Computed values

- O migration along a Σ3 [1-10](111) symmetric tilt boundary of bcc-Mo: r2SCAN (remark: this method missed its lab check) segregation energy from its most stable site in bulk Mo (negative if bound) -2.66 eV